Computed values

Q: What does PBEsol ΔSCF on r²SCAN+rVV10 geometries give for a surface Zr atom (bonded to 6 O, and to O of the adsorbate; 1.8 Å below the adsorbate-free surface's top heavy atom) beside reacted H2O2 (split into HO2 (on Zr) and H (on O)) on surface-hydroxylated m-ZrO2(-111) (4.5 OH_br/nm²) (coverage 0.75 per nm²) (remark: its lab check passed, but had no case like this; its calibration, in a metal, may not carry over; other products may be lower; less sure for a transition metal in a compound)?
A: The Zr 3d5/2 core-electron binding energy (CEBE) from the adsorbate-free substrate's vacuum level on a scale anchored to one measured line is 185.77 eV.